## orthorhombic Pb₅S₂SeTe₂ (Imm2)
DFT-r2SCAN results
mean atomic volume: 30.5 Å³ per atom

## tetragonal Au-Al compound Au₄Al (I4/m), Hᵢ[0], 25-atom simulation cell, Au-rich chemical potentials
DFT-r2SCAN results
remark: doubtful: it includes the strain energy of another functional's geometry
defect formation energy: 0.98 eV

## (0 1 0)-oriented orthorhombic uranium cadmium oxide UCdO₄ surface (Cmmm), slab thickness = 3.5 Å
SOGGA results
calculated minimum direct band gap: 2.236 eV

## LaCrS3 (Pnma), (010) surface, 7.5 Å film
PBEsol+DMFT results
maximum dynamically screened moment of a d shell in the paramagnetic state: 3.090 Bohr magnetons
highest instantaneous on-site magnetic moment of the d electrons: 3.324 Bohr magnetons

## Mg3SSe2 (Immm), (100) surface, 3.8 Å film
HSEsol results
calculated minimum direct band gap: 2.994 eV

## (112̄0)-oriented rhombohedral Ru-Co-Ni compound RuCo₃Ni₃ surface (R3m), slab thickness = 3.8 Å
DFT-r2SCAN results
calculated band gap E_g: 0.00 eV

## SrMg2Ag (Cmcm)
DFT-HSE06 results
average DOS within approximately ±0.2 eV of the Fermi level: 0.453 states/eV per atom

## tetragonal Ti-Mo-Rh compound Ti₂Mo₂Rh (I4/mmm), Hf(Mo), sublattice concentration 1/10
DFT-HSE06 results
average DOS within approximately ±0.4 eV of the Fermi level: 0.387 states/eV per atom

## tetragonal hafnium zirconium titanium nitride Hf₃Zr₃TiN₇ (I4mm), P(N) (site 5 of 7), dopant: P, 14.3%
DFT-r2SCAN results
average DOS within approximately ±0.4 eV of the Fermi level: 0.343 states/eV per atom

## Sc₂O₂ClBr, Se(Br) in a sheet, sublattice concentration 1/4
DFT-r2SCAN results
remark: doubtful
electron affinity: 6.40 eV

## hexagonal Ir-Ni compound IrNi₅ (P6̄2m)
PBEsol+DMFT results
maximum dynamically screened moment of a d shell in the paramagnetic state: 0.294 Bohr magnetons
highest instantaneous on-site magnetic moment of the d electrons: 1.062 Bohr magnetons

## (0 1 0)-oriented monoclinic AuAsTe surface (Cm), slab thickness = 10.0 Å
DFT-r2SCAN results
work function φ: 4.78 eV